## Mg2AgIn (P4/mmm), spin-orbit: if heavy
phonons alone in r²SCAN, at 300 K results
phonon-limited resistivity at 300 K in r2SCAN, with any correction for spin-orbit coupling: 8.32 μΩ cm
mean free path of electrons at 300 K in r2SCAN, with any correction for spin-orbit coupling: 12.8 nm

## Ca2YCu2Si2S (R-3m), spin-orbit: if heavy
phonons alone in r²SCAN, at 300 K results
phonon-limited resistivity at 300 K in r2SCAN, with any correction for spin-orbit coupling: 20.20 μΩ cm
mean free path of electrons at 300 K in r2SCAN, with any correction for spin-orbit coupling: 18.9 nm

## vasilite (Pd16S7), spin-orbit: if heavy
phonons alone in r²SCAN, at 300 K results
phonon-limited resistivity at 300 K in r2SCAN, with any correction for spin-orbit coupling: 187.32 μΩ cm
mean free path of electrons at 300 K in r2SCAN, with any correction for spin-orbit coupling: 1.9 nm

## LaCuZn12 (Fm-3c), spin-orbit: if heavy
phonons alone in r²SCAN, at 300 K results
phonon-limited resistivity at 300 K in r2SCAN, with any correction for spin-orbit coupling: 14.72 μΩ cm
mean free path of electrons at 300 K in r2SCAN, with any correction for spin-orbit coupling: 23.8 nm

## Sc3Sb2Te (Cmcm), spin-orbit: if heavy
the Boltzmann equation for a metal (on r²SCAN's electron-phonon coupling, with PBEsol's spin-orbit correction) results
phonon-limited resistivity at 300 K in r2SCAN, with any correction for spin-orbit coupling: 21.40 μΩ cm
phonon-limited resistivity at 300 K along the best direction in r2SCAN, with any correction for spin-orbit coupling: 17.86 μΩ cm
ratio of the highest to the lowest resistivity by direction in r2SCAN, with any correction for spin-orbit coupling: 1.34
mean free path of electrons at 300 K in r2SCAN, with any correction for spin-orbit coupling: 12.1 nm
Drude lifetime of the electrons at 300 K in r2SCAN, with any correction for spin-orbit coupling: 25.0 fs
resistivity at 300 K of a square wire 8 nm wide in r2SCAN, with any correction for spin-orbit coupling: 39.8 μΩ cm

## Nb9O8N (P4/mmm), spin-orbit: if heavy
phonons alone in r²SCAN, at 300 K results
phonon-limited resistivity at 300 K in r2SCAN, with any correction for spin-orbit coupling: 24.08 μΩ cm
mean free path of electrons at 300 K in r2SCAN, with any correction for spin-orbit coupling: 7.9 nm

## La2Ga2As (R-3m), spin-orbit: if heavy
phonons alone in r²SCAN, at 300 K results
phonon-limited resistivity at 300 K in r2SCAN, with any correction for spin-orbit coupling: 63.33 μΩ cm
mean free path of electrons at 300 K in r2SCAN, with any correction for spin-orbit coupling: 5.1 nm

## Mo2NiP3 (P63/mmc), spin-orbit: if heavy
phonons alone in r²SCAN, at 300 K results
phonon-limited resistivity at 300 K in r2SCAN, with any correction for spin-orbit coupling: 21.64 μΩ cm
mean free path of electrons at 300 K in r2SCAN, with any correction for spin-orbit coupling: 10.8 nm

## RuRh3In4 (P4/mmm), spin-orbit: if heavy
phonons alone in r²SCAN, at 300 K results
phonon-limited resistivity at 300 K in r2SCAN, with any correction for spin-orbit coupling: 3.94 μΩ cm
mean free path of electrons at 300 K in r2SCAN, with any correction for spin-orbit coupling: 61.9 nm

## IrSn (P-62m), spin-orbit: if heavy
the Boltzmann equation for a metal (on r²SCAN's electron-phonon coupling, with PBEsol's spin-orbit correction) results
phonon-limited resistivity at 300 K in r2SCAN, with any correction for spin-orbit coupling: 7.01 μΩ cm
phonon-limited resistivity at 300 K along the best direction: 2.54 μΩ cm
ratio of the highest to the lowest resistivity by direction: 23.07
mean free path of electrons at 300 K in r2SCAN, with any correction for spin-orbit coupling: 22.5 nm
Drude lifetime of the electrons at 300 K in r2SCAN, with any correction for spin-orbit coupling: 24.3 fs
resistivity at 300 K of a square wire 8 nm wide in r2SCAN, with any correction for spin-orbit coupling: 4.4 μΩ cm

## Sc3HfN4 (Pm-3m), spin-orbit: if heavy
the Boltzmann equation for a metal (on r²SCAN's electron-phonon coupling, with PBEsol's spin-orbit correction) results
phonon-limited resistivity at 300 K in r2SCAN, with any correction for spin-orbit coupling: 11.31 μΩ cm
phonon-limited resistivity at 300 K along the best direction in r2SCAN, with any correction for spin-orbit coupling: 11.31 μΩ cm
ratio of the highest to the lowest resistivity by direction in r2SCAN, with any correction for spin-orbit coupling: 1.00
mean free path of electrons at 300 K in r2SCAN, with any correction for spin-orbit coupling: 16.4 nm
Drude lifetime of the electrons at 300 K in r2SCAN, with any correction for spin-orbit coupling: 16.9 fs
resistivity at 300 K of a square wire 8 nm wide in r2SCAN, with any correction for spin-orbit coupling: 25.4 μΩ cm

## ordered Hf0.5Ti0.5B (Pmc21), spin-orbit: if heavy
the Boltzmann equation for a metal (on r²SCAN's electron-phonon coupling, with PBEsol's spin-orbit correction) results
phonon-limited resistivity at 300 K in r2SCAN, with any correction for spin-orbit coupling: 20.15 μΩ cm
phonon-limited resistivity at 300 K along the best direction in r2SCAN, with any correction for spin-orbit coupling: 12.40 μΩ cm
ratio of the highest to the lowest resistivity by direction in r2SCAN, with any correction for spin-orbit coupling: 2.51
mean free path of electrons at 300 K in r2SCAN, with any correction for spin-orbit coupling: 6.0 nm
Drude lifetime of the electrons at 300 K in r2SCAN, with any correction for spin-orbit coupling: 12.4 fs
resistivity at 300 K of a square wire 8 nm wide in r2SCAN, with any correction for spin-orbit coupling: 17.7 μΩ cm

## ScZrN2 (P4/nmm), spin-orbit: if heavy
phonons alone in r²SCAN, at 300 K results
phonon-limited resistivity at 300 K in r2SCAN, with any correction for spin-orbit coupling: 16.98 μΩ cm
mean free path of electrons at 300 K in r2SCAN, with any correction for spin-orbit coupling: 8.0 nm

## Y2SbTe3 (P-4m2), spin-orbit: if heavy
the Boltzmann equation for a metal (on r²SCAN's electron-phonon coupling, with PBEsol's spin-orbit correction) results
phonon-limited resistivity at 300 K in r2SCAN, with any correction for spin-orbit coupling: 21.83 μΩ cm
phonon-limited resistivity at 300 K along the best direction: 14.65 μΩ cm
ratio of the highest to the lowest resistivity by direction: 76.27
mean free path of electrons at 300 K in r2SCAN, with any correction for spin-orbit coupling: 13.6 nm
Drude lifetime of the electrons at 300 K in r2SCAN, with any correction for spin-orbit coupling: 9.8 fs
resistivity at 300 K of a square wire 8 nm wide in r2SCAN, with any correction for spin-orbit coupling: 42.8 μΩ cm

## RbTi4Ge4Te4 (Cmmm), spin-orbit: if heavy
the Boltzmann equation for a metal (on r²SCAN's electron-phonon coupling, with PBEsol's spin-orbit correction) results
phonon-limited resistivity at 300 K in r2SCAN, with any correction for spin-orbit coupling: 28.50 μΩ cm
phonon-limited resistivity at 300 K along the best direction: 18.99 μΩ cm
ratio of the highest to the lowest resistivity by direction: 92.84
mean free path of electrons at 300 K in r2SCAN, with any correction for spin-orbit coupling: 11.0 nm
Drude lifetime of the electrons at 300 K in r2SCAN, with any correction for spin-orbit coupling: 24.9 fs
resistivity at 300 K of a square wire 8 nm wide in r2SCAN, with any correction for spin-orbit coupling: 30.4 μΩ cm

## Pd2AgAu2 (Cmmm), spin-orbit: if heavy
the Boltzmann equation for a metal (on r²SCAN's electron-phonon coupling, with PBEsol's spin-orbit correction) results
phonon-limited resistivity at 300 K in r2SCAN, with any correction for spin-orbit coupling: 4.30 μΩ cm
phonon-limited resistivity at 300 K along the best direction in r2SCAN, with any correction for spin-orbit coupling: 4.05 μΩ cm
ratio of the highest to the lowest resistivity by direction in r2SCAN, with any correction for spin-orbit coupling: 1.21
mean free path of electrons at 300 K in r2SCAN, with any correction for spin-orbit coupling: 38.7 nm
Drude lifetime of the electrons at 300 K: 47.0 fs
resistivity at 300 K of a square wire 8 nm wide in r2SCAN, with any correction for spin-orbit coupling: 24.4 μΩ cm

## Na2NiBeGa4As3 (R3m), spin-orbit: if heavy
phonons alone in r²SCAN, at 300 K results
phonon-limited resistivity at 300 K in r2SCAN, with any correction for spin-orbit coupling: 28.50 μΩ cm
mean free path of electrons at 300 K in r2SCAN, with any correction for spin-orbit coupling: 19.9 nm

## YCo2Si2 (I4/mmm), spin-orbit: if heavy
phonons alone in r²SCAN, at 300 K results
phonon-limited resistivity at 300 K in r2SCAN, with any correction for spin-orbit coupling: 12.13 μΩ cm
mean free path of electrons at 300 K in r2SCAN, with any correction for spin-orbit coupling: 13.1 nm

## LiPd2Ag2 (P63/mmc), spin-orbit: if heavy
phonons alone in r²SCAN, at 300 K results
phonon-limited resistivity at 300 K in r2SCAN, with any correction for spin-orbit coupling: 3.75 μΩ cm
mean free path of electrons at 300 K in r2SCAN, with any correction for spin-orbit coupling: 34.1 nm

## K2AgAu2 (Immm), spin-orbit: if heavy
the Boltzmann equation for a metal (on r²SCAN's electron-phonon coupling, with PBEsol's spin-orbit correction) results
phonon-limited resistivity at 300 K in r2SCAN, with any correction for spin-orbit coupling: 12.40 μΩ cm
phonon-limited resistivity at 300 K along the best direction in r2SCAN, with any correction for spin-orbit coupling: 6.98 μΩ cm
ratio of the highest to the lowest resistivity by direction in r2SCAN, with any correction for spin-orbit coupling: 6.18
mean free path of electrons at 300 K in r2SCAN, with any correction for spin-orbit coupling: 19.4 nm
Drude lifetime of the electrons at 300 K in r2SCAN, with any correction for spin-orbit coupling: 20.6 fs
resistivity at 300 K of a square wire 8 nm wide in r2SCAN, with any correction for spin-orbit coupling: 14.4 μΩ cm

## TiMoN2 (Pmmn), spin-orbit: if heavy
phonons alone in r²SCAN, at 300 K results
phonon-limited resistivity at 300 K in r2SCAN, with any correction for spin-orbit coupling: 26.48 μΩ cm
mean free path of electrons at 300 K in r2SCAN, with any correction for spin-orbit coupling: 14.7 nm

## ScTi3N4 (Pm-3m), spin-orbit: if heavy
phonons alone in r²SCAN, at 300 K results
phonon-limited resistivity at 300 K in r2SCAN, with any correction for spin-orbit coupling: 18.79 μΩ cm
mean free path of electrons at 300 K in r2SCAN, with any correction for spin-orbit coupling: 4.2 nm

## 211 MAX phase Ti2AlC, spin-orbit: if heavy
phonons alone in r²SCAN, at 300 K results
phonon-limited resistivity at 300 K in r2SCAN, with any correction for spin-orbit coupling: 11.14 μΩ cm
mean free path of electrons at 300 K in r2SCAN, with any correction for spin-orbit coupling: 15.7 nm

## CsY4BiTe4 (R3m), spin-orbit: if heavy
the Boltzmann equation for a metal (on r²SCAN's electron-phonon coupling, with PBEsol's spin-orbit correction) results
phonon-limited resistivity at 300 K in r2SCAN, with any correction for spin-orbit coupling: 67.40 μΩ cm
phonon-limited resistivity at 300 K along the best direction in r2SCAN, with any correction for spin-orbit coupling: 45.15 μΩ cm
ratio of the highest to the lowest resistivity by direction in r2SCAN, with any correction for spin-orbit coupling: 100.27
mean free path of electrons at 300 K in r2SCAN, with any correction for spin-orbit coupling: 4.9 nm
Drude lifetime of the electrons at 300 K in r2SCAN, with any correction for spin-orbit coupling: 8.7 fs
resistivity at 300 K of a square wire 8 nm wide in r2SCAN, with any correction for spin-orbit coupling: 60.8 μΩ cm

## Ac5InTe4 (I4/m), spin-orbit: if heavy
the Boltzmann equation for a metal (on r²SCAN's electron-phonon coupling, with PBEsol's spin-orbit correction) results
phonon-limited resistivity at 300 K in r2SCAN, with any correction for spin-orbit coupling: 42.80 μΩ cm
phonon-limited resistivity at 300 K along the best direction in r2SCAN, with any correction for spin-orbit coupling: 36.50 μΩ cm
ratio of the highest to the lowest resistivity by direction in r2SCAN, with any correction for spin-orbit coupling: 1.28
mean free path of electrons at 300 K in r2SCAN, with any correction for spin-orbit coupling: 7.7 nm
Drude lifetime of the electrons at 300 K: 12.8 fs
resistivity at 300 K of a square wire 8 nm wide in r2SCAN, with any correction for spin-orbit coupling: 58.1 μΩ cm

## Sr9O7 (P-3m1), spin-orbit: if heavy
phonons alone in r²SCAN, at 300 K results
phonon-limited resistivity at 300 K in r2SCAN, with any correction for spin-orbit coupling: 64.27 μΩ cm
mean free path of electrons at 300 K in r2SCAN, with any correction for spin-orbit coupling: 12.1 nm

## Pt2Te3 (R-3m), spin-orbit: if heavy
the Boltzmann equation for a metal (on r²SCAN's electron-phonon coupling, with PBEsol's spin-orbit correction) results
phonon-limited resistivity at 300 K in r2SCAN, with any correction for spin-orbit coupling: 32.96 μΩ cm
phonon-limited resistivity at 300 K along the best direction in r2SCAN, with any correction for spin-orbit coupling: 24.57 μΩ cm
ratio of the highest to the lowest resistivity by direction in r2SCAN, with any correction for spin-orbit coupling: 4.23
mean free path of electrons at 300 K in r2SCAN, with any correction for spin-orbit coupling: 10.2 nm
Drude lifetime of the electrons at 300 K in r2SCAN, with any correction for spin-orbit coupling: 17.6 fs
resistivity at 300 K of a square wire 8 nm wide in r2SCAN, with any correction for spin-orbit coupling: 48.4 μΩ cm

## Pd6Ag5Zn (P4/mmm), spin-orbit: if heavy
phonons alone in r²SCAN, at 300 K results
phonon-limited resistivity at 300 K in r2SCAN, with any correction for spin-orbit coupling: 2.36 μΩ cm
mean free path of electrons at 300 K in r2SCAN, with any correction for spin-orbit coupling: 50.6 nm

## Ni2AsSe (P-6m2), spin-orbit: if heavy
phonons alone in r²SCAN, at 300 K results
phonon-limited resistivity at 300 K in r2SCAN, with any correction for spin-orbit coupling: 24.84 μΩ cm
mean free path of electrons at 300 K in r2SCAN, with any correction for spin-orbit coupling: 4.4 nm

## NaSr2Ge2 (P4/mbm), spin-orbit: if heavy
phonons alone in r²SCAN, at 300 K results
phonon-limited resistivity at 300 K in r2SCAN, with any correction for spin-orbit coupling: 36.39 μΩ cm
mean free path of electrons at 300 K in r2SCAN, with any correction for spin-orbit coupling: 9.5 nm

## Na4Ca2LaN2 (P-3m1), spin-orbit: if heavy
phonons alone in r²SCAN, at 300 K results
phonon-limited resistivity at 300 K in r2SCAN, with any correction for spin-orbit coupling: 7.18 μΩ cm
mean free path of electrons at 300 K in r2SCAN, with any correction for spin-orbit coupling: 32.2 nm

## ZrBeSi (P63/mmc), spin-orbit: if heavy
phonons alone in r²SCAN, at 300 K results
phonon-limited resistivity at 300 K in r2SCAN, with any correction for spin-orbit coupling: 14.67 μΩ cm
mean free path of electrons at 300 K in r2SCAN, with any correction for spin-orbit coupling: 30.8 nm